DFT results

HfF4(100), ligand transfer F* + SiI4 → I* + SiFI3, which hands I to a top Hf atom (originally bonded to 6 F), 1.52 nm² cell by r²SCAN+rVV10 (remark: the product has a lower form) => product-state length of the new I-Hf bond 2.71 Å
chlorinated m-HfO₂(1̄11) with 9.2 Cl/nm², ligand transfer Cl* + HI → I* + HCl, which hands I to a top Hf atom (originally bonded to 4 O and 3 Cl), surface area of 1.31 nm² per cell by r²SCAN+rVV10 (remark: a far lower form of the product probably exists; includes the strain of a crowded layer; the product has a lower form) => product-state length of the new I-Hf bond 3.06 Å